SrAg2As2 (100) surface in P4/nmm, no. 129, 11.0 Å thick film by LDA -> density of states within about 0.2 eV of the Fermi level 0.262 states/eV per atom
BaMgGe, (100) film, about 12 Å thick, with Ca for the outermost Mg by PBEsol -> mean distance to the nearest neighbour 2.949 Å, height between the outermost atoms 10.15 Å, distance from a replaced site to the nearest atom of the rest of the film 2.829 Å
In2GaN3 in Imm2, no. 44, neutral V_Ga center, 30-site supercell, all Δμ = 0 relative to the elemental phases by SevenNet-l3i5 (machine-learned potential) -> formation energy 7.19 eV
LiScCoH5 in P4/nmm, no. 129, Ti_Sc center, substitution level 1/4 by PBE0 -> computed widest gap near the Fermi level 0.336 eV, computed gap between filled and empty levels 0.000 eV, largest spin moment on one atom 0.444 μB